DFT results

When NaLi2AcP2 in #164 is calculated with hybrid DFT (HSE06), the volume is 20.1 Å³/atom.
When LiYOSe in #160 is calculated with SevenNet-0+D3(BJ) (machine-learned potential) (remark: doubtful: it relaxed to a cell whose proportions differ from the given one's by over 8%), the volume is 16.5 Å³/atom.
We ran PET-OMat-S (machine-learned potential) on BaSrAu4 in C2/m and found that its volume is 28.0 Å³/atom.
When Au2Te2Se in #12 is calculated with DFT (PBEsol), the volume is 23.0 Å³/atom.